First-principles data

| crystal | space group | case | method | result | measured |
|---|---|---|---|---|---|
| orthorhombic SiS2 | Ibam | - | vdW-DF-cx | ρ_calc 2.10 g/cc; energy above the convex hull of competing phases 10 meV/atom | density 2.02 g/cm³ (orthorhombic) |
| WMo6Re2C9 | P-6m2 | - | DFT (r2SCAN) | ρ_calc 11.16 g/cc; cohesion energy 7.08 eV/atom; total density of states (TDOS) at EF 0.16 per eV per atom | - |
| SrRuO5 | P6422 | - | r2SCAN+U | ρ_calc 3.75 g/cc; energy above the convex hull of competing phases 61 meV/atom | - |
| Cs2TlIn2 | I4/mmm | - | r2SCAN+rVV10 | ρ_calc 5.93 g/cc; energy above the convex hull of competing phases -20 meV/atom; cohesion energy 2.14 eV/atom | - |
| Li4W2Mn3H18 | Imm2 | - | DFT (r2SCAN) | ρ_calc 5.55 g/cc; energy above the convex hull of competing phases 91 meV/atom; cohesion energy 2.81 eV/atom; total density of states (TDOS) at EF 0.12 per eV per atom | - |
| ZrS3 | P21/m | - | r2SCAN+rVV10 | ρ_calc 3.72 g/cc; energy above the convex hull of competing phases -92 meV/atom; cohesion energy 5.24 eV/atom | density 3.66 g/cm³ (monoclinic, 298 K) |
| SrSn2As2 | R-3m | - | r2SCAN+rVV10 | ρ_calc 5.73 g/cc; energy above the convex hull of competing phases -30 meV/atom; cohesion energy 3.65 eV/atom; total density of states (TDOS) at EF 0.02 per eV per atom | - |
| Zr2TiN4 | Pna21 | - | DFT (r2SCAN) | ρ_calc 5.98 g/cc; energy above the convex hull of competing phases 46 meV/atom; cohesion energy 6.76 eV/atom; total density of states (TDOS) at EF 0.01 per eV per atom | - |
| LaSnTaO6 | Pna21 | - | r2SCAN+rVV10 | ρ_calc 7.50 g/cc; energy above the convex hull of competing phases 14 meV/atom; cohesion energy 6.70 eV/atom | - |
| Ag2ZnCoS3 | Pm | - | r2SCAN+rVV10 | ρ_calc 5.81 g/cc; energy above the convex hull of competing phases 78 meV/atom; cohesion energy 3.61 eV/atom; total density of states (TDOS) at EF 0.10 per eV per atom | - |
| AgPtAuO2 | C2/m | - | DFT (r2SCAN) | ρ_calc 13.03 g/cc; cohesion energy 3.90 eV/atom; total density of states (TDOS) at EF 0.162 per eV per atom | - |
| Ni5B3 | P4/mmm | - | DFT (r2SCAN) | ρ_calc 7.49 g/cc; energy above the convex hull of competing phases 146 meV/atom; cohesion energy 5.37 eV/atom; total density of states (TDOS) at EF 0.37 per eV per atom | - |
| ScTiPt2 | P-1 | - | DFT (r2SCAN) | ρ_calc 11.70 g/cc; energy above the convex hull of competing phases 4 meV/atom; cohesion energy 6.18 eV/atom; total density of states (TDOS) at EF 0.56 per eV per atom | - |
| BiAlRuTe5 | C2/m | - | r2SCAN+rVV10 | ρ_calc 6.83 g/cc; energy above the convex hull of competing phases 88 meV/atom; cohesion energy 3.50 eV/atom | - |
| Sr6CoRuSi | P63/mmc | - | DFT (r2SCAN) | ρ_calc 3.26 g/cc; cohesion energy 3.04 eV/atom; total density of states (TDOS) at EF 0.51 per eV per atom | - |
| VCoAl2 | P4/mmm | - | DFT (r2SCAN) | ρ_calc 5.35 g/cc; cohesion energy 4.54 eV/atom; total density of states (TDOS) at EF 0.39 per eV per atom | - |
| (NO2)2Zr4(NO3)(PO4)2(OH)F10 | P1 | - | DFT (r2SCAN) | ρ_calc 2.28 g/cc; energy above the convex hull of competing phases 85 meV/atom; cohesion energy 5.17 eV/atom | - |
| Mn2ZnSn | Cmcm | - | r2SCAN+rVV10 | ρ_calc 7.47 g/cc; energy above the convex hull of competing phases 54 meV/atom; cohesion energy 3.06 eV/atom; total density of states (TDOS) at EF 0.51 per eV per atom | - |
| SbSeS | C2/m | spin-unpolarized | r2SCAN+rVV10 | ρ_calc 5.13 g/cc; cohesion energy 3.10 eV/atom | - |
| CaZnUO5 | P21/m | - | DFT (r2SCAN) | ρ_calc 7.05 g/cc; energy above the convex hull of competing phases 52 meV/atom; cohesion energy 5.87 eV/atom | - |
| K2ReCl2F4 | P21/m | - | DFT (r2SCAN) | ρ_calc 2.95 g/cc; energy above the convex hull of competing phases 34 meV/atom; cohesion energy 4.05 eV/atom | - |
| CaNiN | P42/mmc | - | DFT (r2SCAN) | ρ_calc 4.28 g/cc; cohesion energy 4.60 eV/atom | - |
| CuGaMoO5 | Pca21 | - | DFT (r2SCAN) | ρ_calc 5.01 g/cc; cohesion energy 5.05 eV/atom | - |
| Zr2TiNbSb2 | Immm | - | DFT (r2SCAN) | ρ_calc 7.54 g/cc; cohesion energy 5.29 eV/atom; total density of states (TDOS) at EF 0.47 per eV per atom | - |